With optB88-vdW//r2SCAN+rVV10, we obtain for ZrCl4 adsorbed on a full inhibitor layer of aniline (bound by aniline → C6H6N* + ½ H2; 4.5 per nm²), less one molecule per cell, on clean (100)-oriented TiN surface (1.78 nm² periodic slab model) (remark: not checked against measurements; its electronic state is in doubt) an energy change on adsorption of the intact molecule (negative if bound) of -1.45 eV.